Calculated properties

amorphous SiO2 with 4.1 OH per nm², reaction O-H* + MoCl5 → O-MoCl4* + HCl at a full inhibitor layer of ethanol (bound by EtOH + OH* → C2H5O* + H2O; 3.4 per nm²), 1.45 nm² cell; optB88-vdW//r2SCAN+rVV10 (remark: not checked against measurements; one patch of a glass that a learned potential made; other bonds change too; the slab has a lower form); reaction energy before product desorption, relative to the separated reactants: 0.56 eV; reaction energy from the separated reactants to the separated products: -0.04 eV
gaseous HCHO⁺, doublet, cation of: formaldehyde; ωB97X-D3(BJ); Hirshfeld charge q(C): 0.37 e; Hirshfeld charge q(O): 0.20 e; Hirshfeld net atomic charge on each hydrogen: 0.21 e; unpaired spin population on carbon from Hirshfeld analysis: 0.07; unpaired spin population on oxygen from Hirshfeld analysis: 0.74; Hirshfeld spin population ρ_spin of each H: 0.09
clean Co(0001), ordered monolayer of the sulfonic acid C18H38O3S (R-SO3H → RSO3* + ½ H2, R = octadecyl), surface density 3.81 molecules per nm², 1 in each cell; rev-vdW-DF2 (remark: not checked against measurements; uncertain by about 0.2 μB); adsorption-induced change in the spin magnetic moment of the ferromagnetic slab: 0.1 μB per molecule
beta-trisilicon tetranitride, Rh_Si center, ground-state configuration in each charge state; DD-r2SCAN (remark: the supercell may bias an open shell's anisotropy; not checked against measurements); rate of change of the formation energy with equibiaxial tensile strain in (001), charge -1, Fermi level at the top of the valence band: -180 meV/%; lowest slope of formation energy vs. tensile strain among defect orientations, uniaxial stress along [100], charge -1, Fermi level at the valence band maximum: -172 meV/%; upper limit over orientations of the formation energy vs. tensile strain slope, uniaxial stress along [100], charge -1, Fermi energy at the valence band edge: 18 meV/%
H/4H-SiC(0001) (one H on every first-layer Si), aniline adsorbed, 0.98 nm² periodic slab model; transition-state theory on r2SCAN+rVV10 (remark: not checked against measurements; on the hexagonally stacked one of this polytype's two terraces); k_B T² d ln k_des/dT for molecular desorption at 250 °C: 0.35 eV; base-10 logarithm of the Arrhenius A factor for non-dissociative desorption in s⁻¹ at 250 °C: 16.4; log10 of the rate coefficient for molecular desorption in s⁻¹ at 150 °C: 12.2; log10 of the rate coefficient for molecular desorption in s⁻¹ at 250 °C: 13.0
gaseous InMe2(OH)⁻, doublet, anion of: hydroxodimethylindium; ωB97X-D3(BJ); shortest distance from the central indium atom to a ligand carbon atom: 2.214 Å; center-to-ligand d_max(In–C): 2.229 Å; In–O interatomic distance: 2.101 Å; C–In–C valence angle: 113 deg; smallest C–In–O bond angle: 103 deg; largest ∠C–In–O: 106 deg
amorphous 5:1:3 indium-gallium-zinc oxide, In atom (with a share of the trapped electrons; neighbours O at 2.15, 2.17, 2.19 and 2.36 Å; nearest metal In at 3.11 Å; 3.06 Å from the defect) at interstitial H (charge -1; as a hydroxyl; nearest metals Zn at 2.4 Å, In at 2.6 Å, In at 2.7 Å, In at 2.7 Å and In at 2.8 Å); HSE06 on r2SCAN geometries (remark: such values missed their lab check, which had only other elements; a learned potential made the glass; it may ionize in a larger cell; metals trap two of the electrons, and in HSE06 such forms are almost never as stable as charge +1; the sign means little, as η is near 1); ¹¹⁵In nuclear quadrupole coupling constant (C_Q): 159 MHz; asymmetry parameter of the nuclear quadrupole interaction: 0.96
the reaction cyclo[CH2CH2CH2CH2CH2CH2]* → cyclo[CH2CH2CH2CH2CH2CH]* + H* on Si-terminated tetragonal MoSi2(112); RPBE//rev-vdW-DF2 (remark: not checked against measurements); reaction energy at infinite separation of the adsorbed species: -0.50 eV
B3 aluminium antimonide, Zn_i center; DD-RSH-CAM (remark: a lower state may be missing; this method missed its lab check on levels); ZPL position for electron capture by a center of charge +1: 1.05 eV; Franck–Condon shift for electron capture at charge +1: 0.07 eV; emission peak energy for radiative electron capture in charge state +1: 0.98 eV; 300 K emission peak width (FWHM) for capture of a CBM electron by the +1 charge state: 0.14 eV
wurtzite AlN with 8.33% Sc on the cation sublattice, (0001) film, biaxial strain ε = -3%, one Al44Sc4N48 quasirandom cell, no domain walls; LDA (remark: not checked against measurements); C11: 414 GPa; C12: 185 GPa; C13: 131 GPa; C33: 406 GPa; C44: 92 GPa
antiparallel bilayer ZrSe2 sliding from AbC AcB to AbC BaC stacking, site letters run upward through the stack, cations lowercase and anions uppercase; LDA (remark: not checked against measurements; rough, as the gap is nearly or fully closed); shear domain wall energy (Frenkel-Kontorova model): 0.605 eV/nm; formation energy of a tensile domain wall within the FK model: 0.952 eV/nm; Frenkel–Kontorova width of a tensile-type domain wall: 7.07 nm
the aqueous cleavage of the Zn-O bond of Zn(OH)(H2O)2-OGa(OH)2(H2O) (a cluster model of an oxide of In, Ga, Zn or Sn, such as IGZO or ITO) by HF with H3O⁺, 3 further explicit waters, etchant at 1 mol/L, its parts already together, a path on which the metal first binds the new group; LC-ωPBE-D3(BJ)/SMD//B3LYP-D4 (remark: this method missed its lab check; the metal has fewer neighbors than in many solids, so may react far more easily than its film; the metal may hold too few waters; ωB97M-V's barriers on metals are below measured ones; forms with a further bridge, which can be much lower, were left out); Gibbs free energy of activation ΔG‡ at 25 °C for the greatest climb from the reactants or any previously reached minimum: 26.0 kJ/mol; decadic logarithm of the Eyring–Polanyi rate per bond in s⁻¹ at 25 °C with the pre-formed etchant complex at 1 mol dm⁻³: 8.2
TiAl (titanium monoaluminide) (P4/mmm), slip by 1/6[11-2] on (111), ε_zz = −3% (z ∥ plane normal), enthalpy at the corresponding fixed σ_zz; r2SCAN (remark: not checked against measurements; a lower, probably false magnetic state was set aside); unstable stacking fault energy γ_usf with relaxation only normal to the slip plane: 428 mJ/m²; normalized displacement at the GSFE curve maximum, with atoms relaxed only normal to the fault plane: 0.6; generalised stacking fault energy at complete slip, with relaxation restricted to the normal direction: 192 mJ/m²
La-doped layered hexagonal AlN (16.7% of cation sites, layers held flat), in-plane lattice fixed to that of wurtzite (0001) at +1% biaxial strain, one Al40La8N48 special quasirandom structure; PBEsol (remark: not checked against measurements); total energy relative to the wurtzite-structure film: 370.9 meV per formula unit
SiCl3CH3 adsorbed on Si-terminated MnP-type RhSi(011) (axes b < a < c); RPBE//rev-vdW-DF2 (remark: the same calculation in rev-vdW-DF2 missed its lab check); adsorption energy E_ads (negative = bound): 0.27 eV; formation energy relative to CH4(g), SiH4(g), HCl(g) and H2(g): -1.69 eV
loss of hydrogen to the surface, cyclo[C(CHCH2)CHCHCHCH]* → cyclo[C(CCH2)CHCHCHCH]* + H*, on Ru/Si-terminated CsCl-type RuSi(110); rev-vdW-DF2 (remark: not checked against measurements); reaction energy at infinite separation of the adsorbed species: 0.42 eV